Calculated properties

* (110) La<sub>2</sub>PdAs surface (No. 63), 8.1 Å slab: v2-sregTM WF 2.5 eV
* VCr2Pt8 (Immm), (001) surface, 5.8 Å film: HSE06 WF 5.0 eV
* NbWMo2 (F-43m), (110) surface, 9.0 Å film: LDA WF 4.8 eV
* (010) NbCuSn surface (No. 62), 5.8 Å slab: r2SCAN+D3(BJ)-ATM WF 4.6 eV
* WPd4 (I4/m), (001) surface, 5.7 Å film: HSE06 WF 4.6 eV
* (101) Y<sub>5</sub>RuAg<sub>4</sub> surface (No. 123), 10.3 Å slab: HSE06 WF 3.4 eV
* TiAuZn<sub>2</sub>, (110) surface slab, thickness ≈ 9 Å, Cd substituted for the outermost Zn: PBEsol WF 4.5 eV
* (110) InGaBi<sub>2</sub> surface (No. 12), 12.8 Å slab: mBEEF WF 4.2 eV
* TiNi4Al5 (P4/mmm), (110) surface, 8.0 Å film: r2SCAN+rVV10 WF 4.7 eV
* (001) ScPtGe surface (No. 62), 11.1 Å slab: r2SCAN+SOC WF 3.5 eV
* (100) ZrTiCu surface (No. 107), 9.2 Å slab: LDA WF 3.9 eV
* (100) Ir<sub>3</sub>Zn surface (No. 44), 5.4 Å slab: PBEsol WF 5.0 eV
* Au2Ag8In (C2/m), (001) surface, 12.5 Å film: PBEsol WF 4.4 eV
* (110) Ti<sub>3</sub>MoRu<sub>2</sub> surface (No. 123), 8.7 Å slab: BEEF-vdW WF 4.6 eV
* YAlSi, (110) surface slab, ca. 7 Å thick, in the ordered crystal's own setting, outermost Al sites occupied by In: r2SCAN WF 4.0 eV
* (110) Mg<sub>2</sub>Sc<sub>2</sub>Cu surface (No. 139), 4.6 Å slab: HSE06 WF 3.3 eV